{"formula": "AlP3O6N2", "sg": "C2, No. 5", "xc": "diffusion Monte Carlo on cohesion (with LDA's fixed nodes)", "DMC atomization energy per atom [eV atom⁻¹]": 5.43}
{"formula": "chondrodite (Mg5Si2O8F2)", "xc": "diffusion Monte Carlo on cohesion (with LDA's fixed nodes)", "DMC atomization energy per atom [eV atom⁻¹]": 5.72}
{"formula": "Al2AsP", "sg": "I-42d", "xc": "diffusion Monte Carlo on cohesion (with LDA's fixed nodes)", "DMC atomization energy per atom [eV atom⁻¹]": 4.05}
{"formula": "Ruddlesden-Popper Ba2ZrO4", "sg": "I4/mmm", "xc": "diffusion Monte Carlo on cohesion (with LDA's fixed nodes)", "DMC atomization energy per atom [eV atom⁻¹]": 6.39}
{"formula": "magnesium aluminium oxide spinel", "sg": "Fd-3m, No. 227", "xc": "diffusion Monte Carlo on cohesion (with LDA's fixed nodes)", "DMC atomization energy per atom [eV atom⁻¹]": 6.09, "measured": "cohesive energy = 6.101 eV per atom"}
{"formula": "ScBe2CN", "sg": "P3m1, No. 156", "xc": "diffusion Monte Carlo on cohesion (with LDA's fixed nodes)", "DMC atomization energy per atom [eV atom⁻¹]": 5.55}
{"formula": "C5A3 (C5A3)", "xc": "diffusion Monte Carlo on cohesion (with LDA's fixed nodes)", "DMC atomization energy per atom [eV atom⁻¹]": 6.14}
{"formula": "Y2Ti2O7", "sg": "C2/m", "xc": "diffusion Monte Carlo on cohesion (with LDA's fixed nodes)", "DMC atomization energy per atom [eV atom⁻¹]": 6.92}